Computed values

PBEsol run on aluminum antimonide(110) surface in #216, 13.1 Å slab finished: IP = 4.85 eV [observed: ionisation energy = 5.22 eV (single crystal, (110) face, 2e+17 carriers per cm³, 300 K, p-type, photoemission threshold)]